Q: What does r2SCAN give for Ir4Ru5Ni (P4/mmm)?
A: The crystal density is 16.31 g/cm³, the average distance from each atom to its closest neighbor is 2.651 Å, the unit cell dimension a is 2.690 Å, the lattice parameter c is 18.76 Å and the mean distance d_avg of the 12 nearest atoms from the Ru site is 2.678 Å.